Calculations on Sn substituting for In next to the Zn vacancy in monoclinic InGaZnO4 (indium gallium zinc oxide) in P2/m, No. 10 (Ga and Zn ordered in rows, charge 0, spin 1/2, on the In site with 6 O at a mean 2.19 Å, about C1 symmetry, nucleus: In with 6 O at 2.13 to 2.24 Å, 3.3 Å from the atom with the most spin) with HSE06 (remark: this charge is never the stable one; the isotropic part lacks core polarization) yield an isotropic ¹¹⁵In hyperfine coupling a of -6.56 MHz and an axial ¹¹⁵In hyperfine coupling b (A∥ = a + 2b) of 0.12 MHz.
With transition-state theory on rev-vdW-DF2//r²SCAN+rVV10, we obtain for the reaction O-[C3H9Si]* + Ru(EtCp)2 → O-Ru(EtCp)* + [C3H9Si]EtCp (Ru(EtCp)2 = bis(ethylcyclopentadienyl)ruthenium) at a full inhibitor layer of (dimethylamino)trimethylsilane (bound by SiMe3(NMe2) + H* → SiC3H9* + C2H7N; 3.4 per nm²) on Si(100)-(2×1), with one OH and one H on each dimer, and every OH on the same side of the row (1.18 nm² cell, gas at 10 Pa) (remark: not checked against measurements; from a constrained structure, not a true saddle; with estimated vibrations) a log10 of the reaction probability per collision (250 °C) of -66.9.
Calculations on the reaction SiH3* + H* → SiH2* + H2(g) (elimination from an adsorbed fragment; the group's H leaves with the other site's H) at the two atoms of one dimer (Ge-SiH3 and Ge-H) on otherwise H-covered Ge(001)-2×1 (2.56 nm² cell) with HSE06-D3(BJ)//r²SCAN+rVV10 (remark: not checked against measurements; the path's product lies well above the lowest) yield a reaction energy (to the adsorbed products, before desorption) of 2.33 eV.
Calculations on the reaction B-N + H2 → B-H + H-N of one molecule with one B-N bond in a-SiBCN (8 at.% H, Si28B24N54C8H10 supercell) (at one 1.55 Å bond picked for a low transition state, with the attacked B bonded to 3 N, and the leaving N to 2 B and 1 Si at angles of 105° and 118° to the bond, in the product) with r²SCAN+rVV10 (remark: the glass is a bond-switching model) yield a Bader charge of the attacked B of 2.13 e, a Bader charge of the leaving N of -2.06 e, a Bader charge of the molecule's attacking H of -0.64 e and a Bader charge of the transferred H of 0.47 e.
With HSE06, we obtain for Al on Si's site in α-quartz SiO2 in P3221 (in its lowest form at each charge) (remark: the supercell may bias an open shell's anisotropy; not checked against measurements) a transition level above the valence band top at a hydrostatic volume change of -1.5% (+1/0) of 0.193 eV, a transition level above the valence band top at a hydrostatic volume change of +1.5% (+1/0) of 0.192 eV, a transition level above the valence band top at -2% biaxial strain in the (001) plane (+1/0) of 0.241 eV, a transition level above the valence band top at +2% biaxial strain in the (001) plane (+1/0) of 0.217 eV, a transition level above the valence band top at -1% strain under uniaxial stress along [100] in the most favourable orientation (+1/0) of 0.210 eV and a transition level above the valence band top at +1% strain under uniaxial stress along [100] in the most favourable orientation (+1/0) of 0.193 eV.
With optB88-vdW//rev-vdW-DF2, we obtain for the reaction NH2* + O* → NH* + OH* on Mo(110) (remark: not checked against measurements) a reaction energy (each species adsorbed separately) of 0.22 eV.
With r²SCAN on HSE06 geometries, we obtain for Ge substituting for N in GaN (gallium mononitride) (charge 0, spin 1/2, about C1 symmetry, nucleus: Ga with 4 N at 1.93 to 1.95 Å, 5.0 Å from the atom with the most spin) (remark: the isotropic part lacks core polarization; in a test radical the isotropic part was over 25% off the all-electron value) an isotropic ⁶⁹Ga hyperfine coupling a of 27.2 MHz and an axial ⁶⁹Ga hyperfine coupling b (A∥ = a + 2b) of 3.74 MHz.
Calculations on Ga substituting for Ni in cubic NiAl (nickel monoaluminide) in Pm-3m, No. 221 (element-rich limits at μi = μi(pure element) or where a vacancy formation energy reaches zero, other compounds neglected) with optB86b-vdW on r²SCAN geometries (remark: not checked against measurements) yield a solution energy (Ni-rich, Ga from bulk Ga) of 1.83 eV and a solution energy (Al-rich, Ga from bulk Ga) of 0.77 eV.
Calculations on an isolated neutral In–La atom pair (lowest electronic state found, relative to the separated-atom limit) with scalar-relativistic LDA (remark: not checked against measurements) yield an interaction energy (0.8 Å apart) of 733.3 eV, an interaction energy (0.9 Å apart) of 460.4 eV, an interaction energy (1 Å apart) of 290.7 eV, an interaction energy (1.1 Å apart) of 187.5 eV, an interaction energy (1.2 Å apart) of 124.5 eV and an interaction energy (1.3 Å apart) of 84.75 eV.
Calculations on hexagonal Ta6Ga5 in P63/mmc, No. 194 (crystal structure from r2SCAN) with r²SCAN + spin-orbit coupling yield a mean Fermi velocity of 3.21 ×10⁵ m/s.
Calculations on the removal of one surface atom as GeH2(g) on 2×1-reconstructed Si0.5Ge0.5(100) surface, one H on each dimer atom, after it has adsorbed 0.8 HF per nm² (in-plane supercell area: 1.23 nm2) with r²SCAN+rVV10 (remark: not checked against measurements; a rebuilt layer, which a real surface needn't reach; an upper bound; one random arrangement of the alloy) yield a removal energy (at the easiest site found, with any ligands taken from the surface) of 4.14 eV.
With HSE06, we obtain for Y substituting for Sr in tausonite (strontium titanium trioxide) (each chemical potential set to the energy per atom of the pure element) (remark: a hybrid suits this metal reservoir poorly; not checked against measurements) a formation energy with Fermi level in mid gap of -2.15 eV, a most stable charge with Fermi level in mid gap of 1 e and a formation energy with Fermi level at valence band top (charge +1) of -3.81 eV.
Calculations on cyclo[CCCH2CH2CCHCH2CH] adsorbed on Ru(0001) with r²SCAN+rVV10//rev-vdW-DF2 (remark: the same calculation in rev-vdW-DF2 missed its lab check) yield a formation energy (against CH4(g) and H2(g)) of 7.70 eV.
With transition-state theory on HSE06-D3(BJ)//r²SCAN+rVV10, we obtain for the reaction MoCl5 → MoCl5* (between the inhibitors) at a full inhibitor layer of bis(dimethylamino)dimethylsilane (bound by SiMe2(NMe2)2 + H* → SiC4H12N* + C2H7N; 1.8 per nm²) on amorphous Al2O3 with 7.2 OH per nm² (1.11 nm² cell, gas at 10 Pa) (remark: not checked against measurements; from a constrained structure, not a true saddle; its electronic state is in doubt; one patch of a glass that a learned potential made; the slab has a lower form; the top may be a constrained point on the way into the layer; with estimated vibrations) a log10 of the rate constant of the reaction from the adsorbed state in s⁻¹ (400 °C) of 10.7.
Calculations on the reaction N-H* + MoCl5 → N-MoCl4* + HCl at a full inhibitor layer of 2,2,6,6-tetramethyl-3,5-heptanedione (enol) (bound by Hthd + NH2* → C11H19O2* + NH3; 1.7 per nm²), less one molecule per cell, on amorphous Si3N4 with 4.3 NH2 and 4.3 NH per nm² (1.16 nm² cell, gas at 10 Pa) with transition-state theory on optB88-vdW//r²SCAN+rVV10 (remark: not checked against measurements; its edge-sharing tetrahedra may be unusually reactive; one patch of a glass that a learned potential made; the reference layer relaxed to a lower form; the slab has a lower form; with estimated vibrations) yield a Arrhenius activation energy of desorption of the gaseous product (400 °C) of 0.85 eV and a log10 of the rate constant of desorption of the gaseous product in s⁻¹ (400 °C) of 9.7.
Calculations on an isolated slab with 5 metal-atom layers built from bulk ferroelectric Pca21 ZrO2 in the (100) orientation (polar axis along c, clean surfaces) with LDA on r²SCAN+rVV10 geometries (remark: not checked against measurements) yield an energy of the crystal that it was cut from relative to the bulk monoclinic (P21/c) phase of 40.1 meV per cation.
With RPBE//rev-vdW-DF2, we obtain for the reaction CH3NHCH2CH2N(CH3)CH3* → CH3N(CH3)CH2CH2NCH3* + H* on Si-terminated CoSi2(111) an activation barrier from the adsorbed reactant of 0.80 eV and an energy of the transition state relative to the gas-phase reactant of 0.66 eV.
Calculations on an unsupported 1.17-nm-thick nanosheet with (010) faces, made of orthorhombic NiSi (nickel monosilicide) in Pnma, No. 62 (7-atomic-layer slab, ordered N adsorption on the top side at a coverage of 3.5 × 10¹⁴ atoms/cm², conduction along [001] at 300 K) with PBEsol on rescaled r²SCAN geometries (remark: not checked against measurements) yield a ballistic conductance per width (Fermi level shifted by -0.2 eV) of 5.03 G₀/nm, a ballistic conductance per width (Fermi level shifted by -0.1 eV) of 4.70 G₀/nm, a ballistic conductance per width (Fermi level shifted by +0.1 eV) of 4.95 G₀/nm and a ballistic conductance per width (Fermi level shifted by +0.2 eV) of 4.83 G₀/nm.
With PBE0-D3(BJ), we obtain for the gas-phase reaction Ti(vinyl)(OMe)3 → TiH(OMe)3 + C2H2 a magnitude of the transition state's imaginary frequency of 262 cm-1, a C-H distance in the transition state (breaking bond) of 1.915 Å, a Ti-C distance in the transition state (breaking bond) of 2.412 Å and a Ti-H distance in the transition state (forming bond) of 1.726 Å.
With RPBE ΔSCF on r²SCAN+rVV10 geometries, we obtain for an O atom (bonded to H and O, and to Ti of the surface) of intact adsorbed H2O2 on pristine TiN(100) (adsorbate coverage of 0.86 per nm²) (remark: its lab check passed, but had no case like this; at best metastable, as a reacted form is lower) a core-level O 1s binding energy (from the Fermi level, calibrated to one measured line) of 533.40 eV.
With ωB97M-V/SMD//B3LYP-D4, we obtain for the second activated complex formed as water breaks the Ga–As bond of GaCl2(H2O)-AsH2 (a cluster mimicking GaAs) in an aqueous medium (3 further explicit waters, in pure water, hydrolysis; at this point: Ga-As breaks) a Ga-As Wiberg bond order (bond to the leaving group) of 0.55, an intrinsic atomic orbital charge on the central Ga of 0.91 e and an intrinsic atomic orbital charge on the leaving As of 0.35 e.
Calculations on the gas-phase silylation SnCl2 + Si2H6 → Sn(SiH3)Cl + SiH3Cl with ωB97X-D3(BJ) yield a Sn-Cl distance (reacting bond in the first reactant) of 2.35 Å, a Sn-Cl Mayer bond order (reacting bond in the first reactant) of 1.01, a Hirshfeld charge on the Sn in the first reactant of 0.49 e, a Si-Si distance (reacting bond in the second reactant) of 2.33 Å, a Si-Si Mayer bond order (reacting bond in the second reactant) of 0.95 and a Hirshfeld charge on the Si at the reaction site in the second reactant of 0.2 e.
With r²SCAN+rVV10 + transition-state theory with a kT/h prefactor, we obtain for intact Zn–O bond near the amorphous HfO2/amorphous InGaZn4O7 interface (1.9 Å into the amorphous InGaZn4O7 from interface 2, total charge 0, reaction: Zn-O + H2O → Zn-OH + H-O) (remark: one path at one site in one model; not checked against measurements) a log10 of the zero-point-corrected forward rate per second (at 125 °C) of 2.4, a log10 of the zero-point-corrected forward rate per second (at 400 °C) of 6.9, a log10 of the zero-point-corrected reverse rate per second (at 125 °C) of 8.3 and a log10 of the zero-point-corrected reverse rate per second (at 400 °C) of 10.4.
With ωB97M-V/SMD//B3LYP-D4 with no outer waters, we obtain for the [Cu(C3H3O4)(H2O)4]⁺ cation in water (square pyramidal, doublet, ligand bound by 1 carboxyl O, protonated at carboxyl O; ligand, in any protonation state: malonate) a Wiberg bond order from Cu to the ligand's carboxyl O of 0.25, a lowest Wiberg bond order from Cu to water of 0.07 and a highest Wiberg bond order from Cu to water of 0.20.
Calculations on a Zn atom (bonded to 4 O at 1.94 to 2.08 Å) (the higher in coupling of 2 such) in amorphous In-Zn oxide (In:Zn = 1:3) (defect-free, quenched sample 4) with r²SCAN with semicore states (remark: such values missed their lab check; a learned potential made the glass) yield a quadrupole coupling C_Q of ⁶⁷Zn of 29.0 MHz.
With scalar-relativistic ωB97M-V, we obtain for an isolated K⁰–K⁰ atom pair (lowest electronic state found, relative to the separated-atom limit) (remark: not checked against measurements) an interaction energy (1.8 Å apart) of 7.385 eV, an interaction energy (2 Å apart) of 3.810 eV, an interaction energy (2.2 Å apart) of 1.974 eV, an interaction energy (2.4 Å apart) of 0.998 eV, an interaction energy (2.6 Å apart) of 0.430 eV and an interaction energy (2.8 Å apart) of 0.058 eV.
Calculations on O-vacancy defect in a-In-Ga-Zn-O of metal composition In:Ga:Zn = 2:1:2 (atomic) (161-atom model no. 3) with HISS + transition-state theory with r²SCAN prefactors (remark: a learned potential made the glass; not checked against measurements) yield a log10 of the defect's diffusivity in cm²/s (at 100 °C, Fermi level at the conduction band minimum, with trapping at charge 0) of -22.6, a log10 of the defect's diffusivity in cm²/s (at 200 °C, Fermi level at the conduction band minimum, with trapping at charge 0) of -18.1, a log10 of the defect's diffusivity in cm²/s (at 300 °C, Fermi level at the conduction band minimum, with trapping at charge 0) of -15.1 and a log10 of the defect's diffusivity in cm²/s (at 400 °C, Fermi level at the conduction band minimum, with trapping at charge 0) of -13.0.
With HSE06 on r²SCAN geometries, we obtain for a Ga atom (bonded to 5 O; 3.60 Å from the defect) at interstitial H (charge +1; as a hydroxyl; nearest metals Ga at 2.5 Å, Ga at 2.6 Å, Ga at 2.6 Å, Ga at 3.2 Å and Ga at 3.3 Å) in amorphous Ga2O3 (a-Ga2O3) (remark: such values missed their lab check; a learned potential made the glass) a quadrupole coupling C_Q of ⁷¹Ga of 21.0 MHz.
With GGA-PBEsol, we obtain for a 5-atom Al cluster on Ti(0001) (lowest flat-lying form) (remark: the program warned about an electronic state; the slab's magnetism may be an artefact) a shortest Al-Al distance within the cluster of 2.66 Å, a shortest distance to a surface Ti atom of 2.58 Å, a net Hirshfeld spin moment on the cluster of 0.0 μB and an adhesion energy against the free cluster frozen in this shape (positive if bound) of 13.45 eV.
With r²SCAN+rVV10 + spin-orbit coupling, we obtain for interstitial W inside the layer in free-standing monolayer 2H-WSe2 (remark: the same atoms are lower as another defect; such values missed their lab check) a transition level above valence band (+1/0) of 0.13 eV, a transition level below conduction band (+1/0) of 1.28 eV, a transition level relative to the vacuum level (+1/0) of -4.96 eV, a transition level above valence band (0/-1) of 1.41 eV, a transition level below conduction band (0/-1) of 0.00 eV and a transition level relative to the vacuum level (0/-1) of -3.67 eV.
Calculations on Si migration by the interstitial mechanism in Nb2N in P-31m with r²SCAN yield a Bader charge of Si (at the transition state) of -0.46 e, a magnetic moment of Si (at the transition state) of 0.0 μB, a relaxation volume (at the transition state) of 14.7 Å³, a shortest Si-Nb distance (at the transition state) of 2.22 Å and a shortest Si-N distance (at the transition state) of 2.77 Å.
With r²SCAN+rVV10, we obtain for a C atom (bonded to 2 H and N) of gaseous N-methylmethanimine (MeNCH2) (gas phase, single molecule) a shortest bond length C-H of 1.09 Å, a longest bond length C-H of 1.10 Å and a bond length C-N of 1.26 Å.